crystal  symmetry  method  result
Pt8Y8O27  No. 5  r2SCAN meta-GGA  net magnetic moment 0.00 μB per atom
Mo8Hg3Se16(0001)  No. 164  r2SCAN+rVV10  ionization potential 5.22 eV